DFT results

Crystal & Space group & Functional & Largest local d moment surviving at long times in the paramagnet [μB] & Maximum instantaneous local moment of a d shell [μB] \\
\hline
Mn$_{2}$GeBr$_{6}$ & P$\bar{3}$1m, no. 162 & PBEsol+DMFT & 4.869 & 4.881 \\